DFT results

- rhombohedral Au₅Sn intermetallic (R32, no. 155): DFT (PBEsol) (remark: doubtful: the k-mesh, or the interpolation on it, may be too coarse) density of states within about 0.4 eV of the Fermi level 0.259 states/eV per atom
- trigonal Sc₂Ge₂SeS₄ (P3m1, no. 156): SCAN (remark: doubtful: it includes the strain energy of another functional's geometry) energy of mixing from Sc2Ge2Se5 and Sc2Ge2S5 in the P-3m1 structure 18.21 meV/atom
- monoclinic CsCrAs₂Te₇ (C2, no. 5): HSEsol net moment 0.27 μB/atom
- seifertite (SiO₂): PBE0@PBE calculated band gap 8.44 eV; vs expt.: SiO2 (phase not stated): band gap = 9.0 eV (indirect)
- trigonal Ga₃Al₃PSb₅ (P3m1, no. 156), Va_Ga⁰ center (site 2 of 3), 36-atom supercell, elemental reference states: PW91 (remark: doubtful: it includes the strain energy of another functional's geometry) defect formation energy 1.43 eV
- MgLaAuAl (F-43m), (110) surface, 10.2 Å film: optB88-vdW work function 3.66 eV
- monoclinic sodium manganese iron chloride Na₄MnFeCl₈ (P2/m, no. 10), Pb_Na center (7-fold site), x_Pb = 25%: DFT (PBEsol) lattice constant a 7.119 Å, lattice constant b 3.639 Å, lattice constant c 12.13 Å, mean distance from the doped site to its 7 nearest neighbours 3.118 Å, change in volume per atom 3.796 %
- orthorhombic MgZnSiO₄ (Imma, no. 74): rigid-ion Morse (force field) volume 9.5 Å³/atom
- cubic VZn₃ intermetallic (Pm-3m, no. 221), (111) surface, 4.3-Å-thick slab: LDA (VWN) density of states within about 0.2 eV of the Fermi level 1.174 states/eV per atom
- tetragonal AgCuIn₄ intermetallic (I422, no. 97), Ni_Cu center, 1/4 substitution: DFT (PBEsol) density of states within about 0.4 eV of the Fermi level 0.384 states/eV per atom
- HfO2 (P42/nmc), (100) surface, 5.4 Å film: MACE-MPA-0 (machine-learned potential) surface energy 1.63 J/m2
- monoclinic hafnium titanium vanadium oxide HfTi₂VO₈ (Pm, no. 6), Ta_Ti center (site 2 of 2), 1/4 substitution: DFT (PBEsol) lattice constant a 6.177 Å, lattice constant b 3.874 Å, lattice constant c 8.843 Å, mean distance from the doped site to its 5 nearest neighbours 1.934 Å, change in volume per atom 2.990 %